Calculated properties

crystal  space group  case  theory  result
HfSSe  No. 10  uniaxial strain ∥ [001]: +1%, transverse dimensions constant  GW (G₀W₀@LDA)  calculated smallest direct gap 1.196 eV
MgZnO2  P3m1  -  DFT-LDA  formation energy -2.4 eV/atom